With r²SCAN, we obtain for a (11$\bar{2}$0) slab of O6 Rh2 Sr1 in #162 (10.4 Å thick film) a magnetic moment per atom of 0.22 μB/atom.
Calculations on the (110) surface of Fe5Pt2PdNi2 in P4/mmm (7.4 Å film) with EV93 yield a magnetic moment per atom of 1.72 μB/atom.
With PBEsol, we obtain for the (10-10) surface of InNiF6 in R-3 (4.4 Å film) a magnetic moment per atom of 0.29 μB/atom.
With r²SCAN, we obtain for a (100) slab of Fe1 Ga1 Pt3 in #15 (4.4 Å thick film) a magnetic moment per atom of 0.83 μB/atom.
Calculations on the (100) surface of UAsTe in P4/nmm (8.1 Å film) with PBEsol+SOC yield a magnetic moment per atom of 0.56 μB/atom.
Calculations on Co3 Ni2 Ru1 Ta2 in #65 with rev-vdW-DF2 yield a magnetic moment per atom of 0.25 μB/atom.
With r²SCAN, we obtain for a (100) slab of Mn2 O8 Sn3 in #12 (10.0 Å thick film) a magnetic moment per atom of 0.77 μB/atom.
With vdW-DF-C09, we obtain for Co1 Cu1 Pt2 in #139 a magnetic moment per atom of 0.64 μB/atom.
Calculations on a slab cut parallel to the (001) plane of Fe2 Pt1 (ca. 11 Å thick, outermost iron exchanged for copper) with r²SCAN yield a magnetic moment per atom of 1.68 μB/atom.
With optPBE-vdW, we obtain for a (110) slab of Au2 Mn1 Zn1 in #225 (4.4 Å thick film) a magnetic moment per atom of 1.11 μB/atom.
With SOGGA, we obtain for the (0001) surface of TaCo3 in P63/mmc (8.2 Å film) a magnetic moment per atom of 0.56 μB/atom.
Calculations on a (100) slab of In2 La1 Ni9 in #127 (4.1 Å thick film) with HSE06 yield a magnetic moment per atom of 0.62 μB/atom.
With r2SCAN+rVV10, we obtain for a (110) slab of Cr1 Cs2 F6 in #225 (9.4 Å thick film) a magnetic moment per atom of 0.22 μB/atom.
With PBEsol, we obtain for a (110) slab of Au4 Mn1 Y1 in #123 (10.0 Å thick film) a magnetic moment per atom of 0.66 μB/atom.
With PBEsol+SOC, we obtain for a (110) slab of Fe2 Ga1 Mn1 in #225 (4.0 Å thick film) (remark: not the ground state; doubtful: the run may have ended in a false, metastable or unconverged electronic or spin state) a magnetic moment per atom of 0.75 μB/atom.
With HSE06, we obtain for Co2 Ni8 Zn1 in #12 a magnetic moment per atom of 0.89 μB/atom.